When the (100) surface plane of orthorhombic CoPtGeSi in Pmn21, No. 31 (t_film = 7.0 Å) is calculated with GGA-PBE (remark: doubtful: it includes the strain energy of another functional's geometry), the surface energy γ is 1.67 J/m^2.
When the (100) surface plane of orthorhombic Ga5P2As3 in Imm2, No. 44 (t_film = 5.9 Å) is calculated with r²SCAN, the surface energy γ is 0.84 J/m^2.
We ran GGA-PBEsol on the (100) surface of CuSbS2 in Pmn21 (3.9 Å film) and found that its surface energy γ is 0.20 J/m^2.
When Pd (fcc, Fm-3m) is measured, the mean surface energy is 2.1 J/m². We ran EAM (force field) on the (111) surface of Pd in Fm-3m (9.1 Å film) and found that its surface energy γ is 1.22 J/m^2.
Experiment gives Co (β (HCP), P63/mmc) a mean surface energy of 2.1 J/m². We ran MEAM (force field) on the (0001) surface plane of alpha-cobalt (t_film = 8.0 Å) and found that its surface energy γ is 2.10 J/m^2.
We ran GGA-PBE on the (11-20) surface plane of rhombohedral intermetallic NiCu3 in R-3m, No. 166 (t_film = 5.0 Å) (remark: doubtful: it includes the strain energy of another functional's geometry) and found that its surface energy γ is 2.17 J/m^2.
When the (010) surface plane of orthorhombic hafnium oxide in Pca21, No. 29 (t_film = 5.1 Å) is calculated with MACE-MPA-0 (machine-learned potential), the surface energy γ is 1.44 J/m^2.
We ran PET-MAD-S 1.6 (machine-learned potential) on the (100) surface plane of AuCd-type MoPt (t_film = 11.2 Å) and found that its surface energy γ is 2.52 J/m^2.
We ran EAM (force field) on the (100) surface plane of orthorhombic intermetallic TaW in Cmmm, No. 65 (t_film = 6.5 Å) and found that its surface energy γ is 2.65 J/m^2.
When the (010) surface plane of orthorhombic magnesium cadmium selenide MgCdSe2 in Pmn21, No. 31 (t_film = 8.5 Å) is calculated with GGA-PBE (remark: doubtful: it includes the strain energy of another functional's geometry), the surface energy γ is 0.28 J/m^2.
When the (10-10) surface plane of trigonal SiAl2 in P-3m1, No. 164 (t_film = 17.2 Å) is calculated with PW91, the surface energy γ is 0.76 J/m^2.
When the (100) surface plane of monoclinic intermetallic CoCu in C2/m, No. 12 (t_film = 20.6 Å) is calculated with GGA-PBE, the surface energy γ is 1.64 J/m^2.
We ran MACE-MPA-0 (machine-learned potential) on the (100) surface of Co2GeSi in P21 (4.5 Å film) and found that its surface energy γ is 1.39 J/m^2.
We ran GGA-PBE on the (110) surface plane of tetragonal Ti2HfCN2 in I4/mmm, No. 139 (t_film = 4.4 Å) and found that its surface energy γ is 1.40 J/m^2.
When the (010) surface plane of orthorhombic indium gallium nitride InGaN2 in Pmc21, No. 26 (t_film = 17.7 Å) is calculated with GGA-PBE, the surface energy γ is 1.37 J/m^2.
When the (010) surface plane of orthorhombic tungsten vanadium oxide WVO4 in Cmmm, No. 65 (t_film = 6.7 Å) is calculated with LDA, the surface energy γ is 1.15 J/m^2.